Calculated properties

Calculations on BaSr3Au2O4I2 in Cm, monoclinic with MACE-MPA-0 (machine-learned potential) yield a bulk modulus B of 40 GPa.